First-principles data

[optB88-vdW//rev-vdW-DF2] reaction RuO(PhEt)* → Ru(PhEt)* + O* on Ru(10-11), PhEt: ethylbenzene (remark: the same calculation in rev-vdW-DF2 missed its lab check): transition-state energy relative to the adsorbed reactant = 0.21 eV
[optB88-vdW//rev-vdW-DF2] decomposition of surface-bound C2H2 to surface-bound CHC and hydrogen adatom on Mo(321) (remark: the same calculation in rev-vdW-DF2 missed its lab check): transition-state energy relative to the adsorbed reactant = 0.79 eV, transition-state energy relative to the gas-phase reactant = -2.88 eV